| crystal | case | theory | remark | ¹⁷O quadrupolar coupling constant C_Q [MHz] | electric field gradient asymmetry parameter |
|---|---|---|---|---|---|
| non-crystalline InGaZnO4 formed by cooling at 3 kelvin per picosecond | O atom (bonded to 1 Ga and 3 Zn at 1.95 to 2.02 Å), melt-quench model no. 4, without defects | r2SCAN | such values missed their lab check; a learned potential made the glass; the sign means little, as η is near 1 | -2.18 | 0.99 |